Calculated properties

Task: estimate the r²SCAN result for an O atom (bonded to 1 In, 1 Ga and 1 Zn; 2.90 Å from the defect) at an O vacancy (charge +2; the missing O was bonded to 1 Ga and 2 Zn; nearest metals Zn at 2.2 Å, Ga at 2.3 Å, Zn at 2.5 Å, Zn at 3.1 Å and Ga at 3.7 Å) in InGaZnO$_4$ in a low-density amorphous state at 5.53 g/cm³ (remark: such values missed their lab check; a learned potential made the glass).
Answer: ¹⁷O quadrupole coupling constant (C_Q) 5.12 MHz and quadrupolar asymmetry parameter η$_Q$ 0.83